Relaxed structures from a DFT study of Si substituting for Al at the Σ5 (310)[001] symmetric tilt grain boundary in θ-CuAl2

They can include metastable forms and reference structures, such as a clean host or a free molecule. Learned potentials proposed many of the starting structures, and made any amorphous part.

A bicrystal and its third vector (Al111Cu56Si), relaxed in r2SCAN:
168
Lattice="9.5995 0 0.0001 -2.3999 9.4891 0.0001 0.0003 0.0004 26.6827" pbc="T T T"
Cu 1.182 1.061 0.001
Cu 3.588 1.06 0.001
Cu 5.983 1.061 0.001
Cu 8.387 1.058 0.001
Al -0.015 3.394 0.001
Al 4.785 3.394 0.001
Al 2.384 5.227 0.001
Al 7.183 5.236 0.001
Al -0.013 6.392 0.001
Al 4.783 6.391 0.001
Al 2.383 8.308 0.001
Al 7.182 8.308 0.001
Al -0.015 8.807 1.519
Al 4.783 8.804 1.519
Al 2.387 2.553 1.647
Al 7.187 2.552 1.649
Cu -1.189 4.746 1.986
Cu 1.159 4.744 1.989
Cu 3.612 4.745 1.987
Cu 5.959 4.744 1.989
Al -0.016 0.728 2.248
Al 4.784 0.727 2.247
Al 2.385 6.948 2.27
Al 7.184 6.948 2.271
Al -0.018 3.116 3.515
Al 4.783 3.114 3.516
Al -0.014 6.3 3.62
Al 4.785 6.3 3.621
Cu -1.211 8.558 3.791
Cu 1.181 8.561 3.793
Cu 3.588 8.56 3.795
Cu 5.979 8.561 3.792
Al 2.385 1.301 4.082
Al 7.184 1.302 4.083
Al 2.384 4.498 4.216
Al 7.185 4.5 4.219
Al 2.383 6.935 5.38
Al 7.184 6.937 5.384
Al -0.016 0.593 5.468
Al 4.783 0.591 5.477
Cu 1.186 2.829 5.733
Cu 3.582 2.828 5.734
Cu 5.985 2.83 5.735
Cu 8.381 2.829 5.736
Al -0.016 5.075 5.999
Al 4.785 5.073 6.003
Al -0.014 8.298 6.057
Al 4.785 8.3 6.058
Al 2.387 1.196 7.303
Al 7.179 1.197 7.303
Al 2.383 4.409 7.346
Al 7.184 4.41 7.349
Cu -1.213 6.657 7.617
Cu 1.181 6.654 7.609
Cu 3.585 6.657 7.607
Cu 5.983 6.658 7.614
Al 2.382 8.897 7.888
Al 7.185 8.898 7.878
Al -0.015 2.556 7.967
Al 4.784 2.551 7.971
Al -0.018 4.988 9.135
Al 4.784 4.987 9.119
Al 4.782 8.193 9.249
Al -0.015 8.194 9.257
Cu 1.19 0.932 9.558
Cu 3.585 0.939 9.579
Cu 5.982 0.934 9.583
Cu 8.377 0.932 9.561
Al 2.39 3.187 9.735
Al 7.173 3.184 9.737
Al 2.386 6.356 9.816
Al 7.184 6.381 9.831
Al -0.016 2.558 11.049
Al 2.383 8.729 11.071
Al 7.183 8.775 11.102
Al 4.782 2.494 11.21
Cu 3.556 4.73 11.342
Cu 6.009 4.734 11.337
Cu 1.206 4.762 11.371
Cu 8.357 4.762 11.374
Al -0.017 6.956 11.69
Al 4.779 6.969 11.682
Al 2.401 0.715 11.84
Al 7.165 0.728 11.847
Si 4.776 1.114 13.343
Al -0.008 1.216 13.342
Al 2.459 3.17 13.343
Al 7.11 3.183 13.343
Al -0.014 4.164 13.342
Al 4.785 4.581 13.343
Al 2.353 6.133 13.342
Al 7.211 6.143 13.343
Cu -1.218 8.459 13.342
Cu 1.188 8.458 13.342
Cu 3.576 8.472 13.343
Cu 5.982 8.469 13.343
Al 2.401 0.715 14.845
Al 7.165 0.728 14.838
Al -0.017 6.956 14.995
Al 4.779 6.969 15.003
Cu 3.556 4.73 15.344
Cu 6.01 4.734 15.348
Cu 1.206 4.762 15.314
Cu 8.357 4.762 15.311
Al 4.782 2.494 15.475
Al -0.016 2.558 15.636
Al 2.383 8.729 15.614
Al 7.183 8.775 15.583
Al 7.174 3.184 16.948
Al 2.386 6.356 16.869
Al 7.184 6.381 16.854
Al 2.391 3.187 16.95
Cu 1.191 0.932 17.127
Cu 3.585 0.939 17.106
Cu 5.982 0.934 17.102
Cu 8.377 0.932 17.124
Al -0.015 8.194 17.428
Al 4.782 8.193 17.436
Al -0.018 4.988 17.55
Al 4.784 4.987 17.566
Al -0.014 2.556 18.718
Al 4.784 2.551 18.714
Al 2.383 8.897 18.797
Al 7.185 8.898 18.807
Cu -1.213 6.658 19.068
Cu 1.181 6.654 19.075
Cu 3.586 6.657 19.078
Cu 5.984 6.658 19.071
Al 2.384 4.41 19.34
Al 7.184 4.41 19.336
Al 2.387 1.196 19.382
Al 7.179 1.197 19.382
Al -0.014 8.298 20.628
Al 4.786 8.3 20.627
Al -0.016 5.075 20.686
Al 4.785 5.073 20.682
Cu 8.382 2.829 20.949
Cu 1.186 2.829 20.952
Cu 3.583 2.828 20.952
Cu 5.985 2.83 20.95
Al -0.016 0.594 21.217
Al 4.784 0.591 21.208
Al 2.383 6.935 21.305
Al 7.184 6.938 21.301
Al 2.385 4.498 22.469
Al 7.185 4.5 22.466
Al 2.385 1.302 22.603
Al 7.184 1.303 22.602
Cu -1.211 8.559 22.894
Cu 1.181 8.562 22.892
Cu 3.589 8.56 22.89
Cu 5.979 8.561 22.893
Al -0.014 6.301 23.065
Al 4.785 6.301 23.064
Al -0.017 3.116 23.169
Al 4.784 3.114 23.169
Al -0.016 0.728 24.436
Al 4.784 0.728 24.438
Al 2.385 6.949 24.415
Al 7.184 6.949 24.414
Cu -1.188 4.747 24.698
Cu 1.16 4.744 24.696
Cu 3.613 4.746 24.698
Cu 5.96 4.744 24.696
Al 2.387 2.553 25.038
Al 7.188 2.553 25.036
Al -0.014 8.808 25.166
Al 4.784 8.805 25.166

A bicrystal and its third vector (Al55Cu28Si), relaxed in r2SCAN:
84
Lattice="4.7997 0 0 2.3999 9.4891 -0.0002 0 -0.0004 26.6597" pbc="T T T"
Cu 1.194 1.039 0.002
Cu 3.596 1.039 0.002
Al 4.795 3.379 0.002
Al 2.395 5.221 0.002
Al 4.795 6.377 0.002
Al 2.395 8.285 0.002
Al 4.795 8.778 1.519
Al 2.395 2.533 1.651
Cu 3.621 4.728 1.988
Cu 5.969 4.728 1.989
Al 4.795 0.707 2.246
Al 2.395 6.935 2.271
Al 4.795 3.095 3.513
Al 4.795 6.289 3.615
Cu 3.599 8.547 3.794
Cu 5.991 8.547 3.794
Al 2.395 1.287 4.084
Al 2.395 4.488 4.214
Al 2.395 6.925 5.377
Al 4.795 0.584 5.47
Cu 1.197 2.819 5.734
Cu 3.593 2.819 5.733
Al 4.795 5.065 5.998
Al 4.795 8.299 6.055
Al 2.395 1.195 7.312
Al 2.395 4.408 7.34
Cu 3.597 6.657 7.601
Cu 5.992 6.657 7.601
Al 2.395 8.9 7.886
Al 4.795 2.555 7.969
Al 4.794 4.99 9.112
Al 4.795 8.204 9.238
Cu 1.195 0.945 9.58
Cu 3.594 0.945 9.58
Al 2.395 3.183 9.74
Al 2.395 6.377 9.805
Al 2.394 8.751 11.066
Al 4.794 2.515 11.185
Cu 1.22 4.758 11.332
Cu 3.569 4.758 11.332
Al 4.794 6.991 11.675
Al 2.394 0.781 11.853
Si 4.794 1.17 13.332
Al 2.394 3.251 13.332
Al 4.794 4.526 13.332
Al 2.394 6.188 13.332
Cu 3.591 8.512 13.332
Cu 5.998 8.512 13.332
Al 2.395 0.782 14.81
Al 4.794 6.991 14.989
Cu 1.22 4.758 15.331
Cu 3.569 4.758 15.331
Al 4.795 2.515 15.479
Al 2.394 8.75 15.598
Al 2.395 3.183 16.923
Al 2.395 6.376 16.859
Cu 1.195 0.945 17.084
Cu 3.594 0.945 17.084
Al 4.795 8.204 17.426
Al 4.795 4.99 17.552
Al 4.795 2.555 18.695
Al 2.395 8.9 18.778
Cu 3.598 6.657 19.062
Cu 5.993 6.656 19.062
Al 2.395 4.408 19.324
Al 2.395 1.195 19.352
Al 4.795 8.299 20.608
Al 4.795 5.065 20.665
Cu 1.197 2.819 20.93
Cu 3.593 2.819 20.93
Al 4.795 0.584 21.193
Al 2.395 6.924 21.287
Al 2.395 4.488 22.449
Al 2.395 1.287 22.58
Cu 3.599 8.547 22.87
Cu 5.991 8.547 22.87
Al 4.795 6.289 23.049
Al 4.795 3.095 23.151
Al 4.795 0.707 24.417
Al 2.395 6.935 24.393
Cu 3.621 4.727 24.675
Cu 5.969 4.727 24.675
Al 2.395 2.532 25.013
Al 4.795 8.777 25.145
